Computed values

In₂Au₃PdTi₂ (space group P-4m2); r2SCAN; volume 17.6 Å^3/atom
RuFeCo₂S₅ (space group C2/m); r²SCAN+rVV10; volume 16.5 Å^3/atom